DFT (PBEsol) predicts that Fe3Pt2 (space group P4/mmm) (ferromagnetic configuration) has a net moment of 1.81 μB per atom.